{"compound": "geikielite (MgTiO3)", "space_group": "R-3", "system": "+1% biaxial strain in the (11-20) plane", "method": "HSE06+BSE", "lowest direct exciton binding energy [eV]": 0.920, "photon energy of the first optically allowed exciton resonance [eV]": 4.356, "refractive index at 589 nm including excitonic effects": 2.225, "measured": "unstrained MgTiO3 (geikielite (hexagonal), R-3): refractive index = 2.19 (mean index)"}
{"compound": "Li₂CdSiS₃Te", "space_group": "Cm, no. 8", "method": "r²SCAN", "density [g/cc]": 3.454, "⟨dNN⟩ [angstrom]": 2.308, "a-axis lattice constant [angstrom]": 8.125, "b [angstrom]": 7.915, "lattice constant c [angstrom]": 6.854, "interaxial angle β in the conventional cell [degrees]": 124.4}
{"compound": "Mn3Ni", "space_group": "Pm-3m", "method": "optB86b-vdW", "remark": "doubtful", "N(E) within ~0.2 eV of EF [states/eV per atom]": 1.381, "mean Fermi velocity ⟨vF⟩ [10⁵ m/s]": 2.702, "polycrystalline shear modulus in the Voigt-Reuss-Hill approximation [GPa]": 147.3, "VRH Young's modulus [GPa]": 376.5, "c11 [GPa]": 406.2, "c12 [GPa]": 221.0}
{"compound": "MgCd₂Zn₃Te₆", "space_group": "P3m1, no. 156", "method": "DFT-LDA", "computed energy band gap [eV]": 0.62}
{"compound": "Ti2Mo2Cu", "space_group": "I4/mmm", "method": "HSEsol", "computed energy band gap [eV]": 0.00}
{"compound": "MoTi5C4Si2", "space_group": "P3m1", "method": "GGA-PBEsol", "bulk modulus B [GPa]": 210}
{"compound": "TiIrCoIn", "space_group": "F-43m", "method": "SevenNet-l3i5 (machine-learned potential)", "polycrystalline shear modulus in the Voigt-Reuss-Hill approximation [GPa]": 5.50, "VRH Young's modulus [GPa]": 16.31, "c11 [GPa]": 174.7, "c12 [GPa]": 168.6, "c44 [GPa]": 8.13, "ν_VRH": 0.484}
{"compound": "Rb₂As₂Cl₃F₅", "space_group": "P1, no. 1", "method": "GGA-PBEsol", "mean electronic dielectric constant ε∞": 2.431, "static refractive index n(0) averaged over directions": 1.559}